WMn2 (Fd-3m), Cr substituting for Mn, 1 in 16 | r2SCAN | lattice parameter a: 6.638 angstrom | avg. dopant–NN distance (6 neighbors): 2.344 angstrom | volume change per atom: 0.392 %